tetragonal RhCoPd2As2 (P-4m2) by PBEsol+DMFT => max. long-lived d moment (PM state) 0.057 μB, maximum short-time (τ = 0) d-shell moment 1.415 μB, quasi-particle mass in units of the bare band mass 1.170
V3W (Fm-3m) by PBEsol+DMFT => max. long-lived d moment (PM state) 0.399 μB, maximum short-time (τ = 0) d-shell moment 1.926 μB, quasi-particle mass in units of the bare band mass 1.282
orthorhombic Tb2MnCo3Si4 (C222) by PBEsol+DMFT => max. long-lived d moment (PM state) 0.746 μB, maximum short-time (τ = 0) d-shell moment 2.038 μB, quasi-particle mass in units of the bare band mass 1.424
cubic LiScRhSb (F-43m) by PBEsol+DMFT => max. long-lived d moment (PM state) 0.013 μB, maximum short-time (τ = 0) d-shell moment 1.125 μB
Fe2Ni3Pd (P4/mmm) by PBEsol+DMFT => max. long-lived d moment (PM state) 2.309 μB, maximum short-time (τ = 0) d-shell moment 2.632 μB
monoclinic HfTiN2Br2 (P2/m) by PBEsol+DMFT => max. long-lived d moment (PM state) 0.045 μB, maximum short-time (τ = 0) d-shell moment 1.307 μB
tetragonal MoAu3Zn2 (P4/mmm) by PBEsol+DMFT => max. long-lived d moment (PM state) 0.225 μB, maximum short-time (τ = 0) d-shell moment 1.842 μB, quasi-particle mass in units of the bare band mass 1.135
antiperovskite tetracobalt nitride, (001) in-plane biaxial strain of +2.4%, no out-of-plane cell relaxation by PBEsol+DMFT => max. long-lived d moment (PM state) 1.808 μB, maximum short-time (τ = 0) d-shell moment 1.949 μB
tetragonal FeGa2Te4 (P-42m), [001] axis strained by -3.6%, remaining dimensions unchanged by PBEsol+DMFT (remark: not the ground state) => max. long-lived d moment (PM state) 2.988 μB, maximum short-time (τ = 0) d-shell moment 3.080 μB
orthorhombic CrTiHfN3 (Imm2) by PBEsol+DMFT => max. long-lived d moment (PM state) 2.197 μB, maximum short-time (τ = 0) d-shell moment 2.666 μB
orthorhombic Ti2WSi6 (C222) by PBEsol+DMFT => max. long-lived d moment (PM state) 0.051 μB, maximum short-time (τ = 0) d-shell moment 1.638 μB, quasi-particle mass in units of the bare band mass 1.069
trigonal Cu2Co (P-3m1) by PBEsol+DMFT => max. long-lived d moment (PM state) 1.044 μB, maximum short-time (τ = 0) d-shell moment 1.633 μB, quasi-particle mass in units of the bare band mass 3.030
orthorhombic TiIrGeSi (Cmmm) by PBEsol+DMFT => max. long-lived d moment (PM state) 0.165 μB, maximum short-time (τ = 0) d-shell moment 1.643 μB, quasi-particle mass in units of the bare band mass 1.094
CrAg5 (Cmmm) by PBEsol+DMFT => max. long-lived d moment (PM state) 4.610 μB, maximum short-time (τ = 0) d-shell moment 4.655 μB
tetragonal Ni4Zn3Al (I4/mmm) by PBEsol+DMFT => max. long-lived d moment (PM state) 0.029 μB, maximum short-time (τ = 0) d-shell moment 0.922 μB, quasi-particle mass in units of the bare band mass 1.224
cubic NbRhBi (F-43m) by PBEsol+DMFT => max. long-lived d moment (PM state) 0.475 μB, maximum short-time (τ = 0) d-shell moment 1.827 μB, quasi-particle mass in units of the bare band mass 1.261
monoclinic Ba2CuNiO4 (C2/m), (001) in-plane biaxial strain of -3% by PBEsol+DMFT => max. long-lived d moment (PM state) 0.803 μB, maximum short-time (τ = 0) d-shell moment 0.931 μB
hexagonal Mn2CSb (P63/mmc), fixed Nb2CSb cell by PBEsol+DMFT => max. long-lived d moment (PM state) 2.965 μB, maximum short-time (τ = 0) d-shell moment 3.298 μB
trigonal Co5Pd (P-3m1) by PBEsol+DMFT => max. long-lived d moment (PM state) 1.156 μB, maximum short-time (τ = 0) d-shell moment 1.741 μB, quasi-particle mass in units of the bare band mass 2.736
NbW3 (Immm), at 8 GPa by PBEsol+DMFT => max. long-lived d moment (PM state) 0.000 μB, maximum short-time (τ = 0) d-shell moment 1.696 μB, quasi-particle mass in units of the bare band mass 1.018
trigonal HfTiVN3 (P3m1), (0001) in-plane biaxial strain of -1.6% by PBEsol+DMFT => max. long-lived d moment (PM state) 1.186 μB, maximum short-time (τ = 0) d-shell moment 2.087 μB, quasi-particle mass in units of the bare band mass 2.315
kagome iron germanide, (10-10) in-plane biaxial strain of +3%, no out-of-plane cell relaxation by PBEsol+DMFT => max. long-lived d moment (PM state) 1.582 μB, maximum short-time (τ = 0) d-shell moment 2.199 μB
trigonal W4V2CN5 (P3m1) by PBEsol+DMFT => max. long-lived d moment (PM state) 0.394 μB, maximum short-time (τ = 0) d-shell moment 1.803 μB, quasi-particle mass in units of the bare band mass 1.205
tetragonal NiPt5Fe2 (I4/mmm), (001) in-plane biaxial strain of -3.6% by PBEsol+DMFT => max. long-lived d moment (PM state) 2.792 μB, maximum short-time (τ = 0) d-shell moment 2.955 μB
Rh2ZnIn (P4/mmm) by PBEsol+DMFT => max. long-lived d moment (PM state) 0.045 μB, maximum short-time (τ = 0) d-shell moment 1.111 μB, quasi-particle mass in units of the bare band mass 1.146
Rh2Ga2Sn (P-3m1) by PBEsol+DMFT => max. long-lived d moment (PM state) 0.031 μB, maximum short-time (τ = 0) d-shell moment 1.142 μB, quasi-particle mass in units of the bare band mass 1.061
monoclinic TaReMoP3 (Cm) by PBEsol+DMFT => max. long-lived d moment (PM state) 0.051 μB, maximum short-time (τ = 0) d-shell moment 1.718 μB, quasi-particle mass in units of the bare band mass 1.030
HfNiP (P-6m2) by PBEsol+DMFT => max. long-lived d moment (PM state) 0.037 μB, maximum short-time (τ = 0) d-shell moment 0.984 μB, quasi-particle mass in units of the bare band mass 1.068
hexagonal Nb4ZnAlC2 (P-6m2) by PBEsol+DMFT => max. long-lived d moment (PM state) 0.092 μB, maximum short-time (τ = 0) d-shell moment 1.705 μB, quasi-particle mass in units of the bare band mass 1.081
orthorhombic ScTiNO2 (I212121) by PBEsol+DMFT => max. long-lived d moment (PM state) 0.049 μB, maximum short-time (τ = 0) d-shell moment 1.248 μB
cubic molybdenum (Im-3m), (110) in-plane biaxial strain of -1.6% by PBEsol+DMFT => max. long-lived d moment (PM state) 0.074 μB, maximum short-time (τ = 0) d-shell moment 1.742 μB, quasi-particle mass in units of the bare band mass 1.097
monoclinic TiGe (P21/m) by PBEsol+DMFT => max. long-lived d moment (PM state) 0.104 μB, maximum short-time (τ = 0) d-shell moment 1.645 μB, quasi-particle mass in units of the bare band mass 1.171